DFT-r2SCAN predicts that Au₂Ga₂SeS₃ (C2) has a r²SCAN energy gap without spin-orbit interaction of 1.64 eV.

DFT-r2SCAN gives ScMgRh₄Ga₂ (P4/mmm) an interband ε_2 at 0.5 eV of 28, an interband ε_2 at 0.75 eV of 31, an interband ε_2 at 1 eV of 29, an interband ε_2 at 1.25 eV of 25, an interband ε_2 at 1.5 eV of 22 and an interband ε_2 at 2 eV of 21.

DFT-r2SCAN predicts that LaFeAl (C2/m) has a net magnetic moment μ of 0.00 μ_B/atom.

DFT-r2SCAN predicts that Zr₃AgN (Pm3̄m) has a L* of 76, an a* (CIELAB colour) of -3, a b* coordinate in CIELAB colour space of -2 and a C* value in CIELAB color space of 4.